Crystal & Space group & Method & Result & experimental value \\
\hline
BiPtAlSe4 & Cm & r2SCAN+rVV10 & mass per unit volume 7.05 g/cm^3; ΔE vs. competing phases 65 meV atom⁻¹; cohesive energy of the solid 3.90 eV/atom & - \\
Sr$_3$SnOS$_4$ & Pca2$_1$ & r2SCAN & mass per unit volume 3.99 g/cm^3; ΔE vs. competing phases 16 meV atom⁻¹; cohesive energy of the solid 4.62 eV/atom & - \\
Al$_2$Sn$_2$O$_5$ & P2$_1$ & r2SCAN+rVV10 & mass per unit volume 5.30 g/cm^3; ΔE vs. competing phases 44 meV atom⁻¹; cohesive energy of the solid 5.66 eV/atom & - \\
Cu2InAlSe2S2 & P1 & r2SCAN & mass per unit volume 4.78 g/cm^3; ΔE vs. competing phases 42 meV atom⁻¹; cohesive energy of the solid 3.82 eV/atom & - \\
ZrAg$_3$Si & C2/m & r2SCAN & mass per unit volume 8.40 g/cm^3; ΔE vs. competing phases 40 meV atom⁻¹; cohesive energy of the solid 4.15 eV/atom; density of states at the Fermi energy 0.30 per eV per atom & - \\
Li$_4$Tl$_2$BiSb & P6$_3$/mmc & r2SCAN+rVV10 & mass per unit volume 7.18 g/cm^3; ΔE vs. competing phases 56 meV atom⁻¹; cohesive energy of the solid 2.49 eV/atom; density of states at the Fermi energy 0.01 per eV per atom & - \\
corundum-type Mg$_4$Nb$_2$O$_9$ & - & r2SCAN & mass per unit volume 4.39 g/cm^3; ΔE vs. competing phases -16 meV atom⁻¹; cohesive energy of the solid 6.02 eV/atom & - \\
Mn6Fe & I4/mmm & r2SCAN & mass per unit volume 6.53 g/cm^3; ΔE vs. competing phases 28 meV atom⁻¹; cohesive energy of the solid 3.41 eV/atom; density of states at the Fermi energy 0.70 per eV per atom & - \\
NiSbO(PO$_4$) & P2$_1$2$_1$2$_1$ & r2SCAN+U+rVV10 & mass per unit volume 5.04 g/cm^3; ΔE vs. competing phases 88 meV atom⁻¹ & - \\
LaTiAg$_6$ & Pm & r2SCAN & mass per unit volume 8.72 g/cm^3; ΔE vs. competing phases 25 meV atom⁻¹; cohesive energy of the solid 3.37 eV/atom; density of states at the Fermi energy 0.46 per eV per atom & - \\
SiB$_5$C & Cm & r2SCAN & mass per unit volume 2.64 g/cm^3; ΔE vs. competing phases 81 meV atom⁻¹; cohesive energy of the solid 6.20 eV/atom & - \\
ε-Fe$_5$Al$_8$ & - & r2SCAN & mass per unit volume 4.81 g/cm^3; cohesive energy of the solid 4.21 eV/atom; density of states at the Fermi energy 0.39 per eV per atom & - \\
NbMnB2 & Pnma & r2SCAN & mass per unit volume 7.13 g/cm^3; ΔE vs. competing phases 88 meV atom⁻¹; cohesive energy of the solid 6.08 eV/atom; density of states at the Fermi energy 0.35 per eV per atom & - \\
Zr$_7$Ir$_2$B$_{10}$ & Cmmm & r2SCAN & mass per unit volume 8.34 g/cm^3; ΔE vs. competing phases 42 meV atom⁻¹; cohesive energy of the solid 7.11 eV/atom; density of states at the Fermi energy 0.25 per eV per atom & - \\
SrNbVO$_6$ & P2$_1$2$_1$2$_1$ & r2SCAN+rVV10 & mass per unit volume 4.61 g/cm^3; ΔE vs. competing phases -3 meV atom⁻¹; cohesive energy of the solid 6.44 eV/atom & - \\
ScGa$_5$As & Pmmm & r2SCAN & mass per unit volume 5.41 g/cm^3; ΔE vs. competing phases 68 meV atom⁻¹; cohesive energy of the solid 3.40 eV/atom; density of states at the Fermi energy 0.25 per eV per atom & - \\
Mo9Ge & P-1 & r2SCAN & mass per unit volume 10.05 g/cm^3; ΔE vs. competing phases 60 meV atom⁻¹; density of states at the Fermi energy 0.52 per eV per atom & - \\
LiFeGeO$_4$ & C222$_1$ & r2SCAN+U & mass per unit volume 3.63 g/cm^3; ΔE vs. competing phases 64 meV atom⁻¹ & - \\
A15 W$_3$Si & - & r2SCAN & mass per unit volume 16.22 g/cm^3; ΔE vs. competing phases 64 meV atom⁻¹; cohesive energy of the solid 7.20 eV/atom; density of states at the Fermi energy 0.38 per eV per atom & density 16.2 g/cm³ (X-ray) \\
CoMoTeO$_6$ & P2$_1$2$_1$2 & r2SCAN+U+rVV10 & mass per unit volume 5.44 g/cm^3; ΔE vs. competing phases 12 meV atom⁻¹ & - \\
Zn$_2$In$_2$Se$_5$ & P3m1 & r2SCAN+rVV10 & mass per unit volume 5.61 g/cm^3; cohesive energy of the solid 3.16 eV/atom & - \\
Mo3Te5 & C2/m & r2SCAN+rVV10 & mass per unit volume 7.57 g/cm^3; ΔE vs. competing phases 44 meV atom⁻¹; cohesive energy of the solid 4.07 eV/atom; density of states at the Fermi energy 0.39 per eV per atom & - \\
Ag$_3$GaI$_4$ & P2 & r2SCAN+rVV10 & mass per unit volume 5.80 g/cm^3; ΔE vs. competing phases 50 meV atom⁻¹; cohesive energy of the solid 2.60 eV/atom; density of states at the Fermi energy 0.11 per eV per atom & - \\
Co$_3$AuO$_6$ & P-1 & r2SCAN+U & mass per unit volume 7.34 g/cm^3; ΔE vs. competing phases 164 meV atom⁻¹ & - \\